We ran r²SCAN on the carbon-carbon pair (C(Al)–C(Al)) in α-aluminum oxide [R-3c] (charge -2, atom: O with 1 C at 1.42 Å and 3 Al at 1.92 to 2.20 Å, 1.4 Å from the defect) (remark: leaves out electrons in basins with no nucleus) and found that its Bader charge of O (ground state) is -1.43 e and its change in the Bader charge of O (from the perfect crystal) is 0.24 e. When a substitutional iridium impurity at the hafnium site in monoclinic hafnia (charge -1, atom: O with 1 Ir at 2.02 Å and 2 Hf at 2.03 to 2.07 Å, 2.0 Å from the defect) is calculated with r²SCAN, the Bader charge of O (ground state) is -1.16 e and the change in the Bader charge of O (from the perfect crystal) is 0.13 e.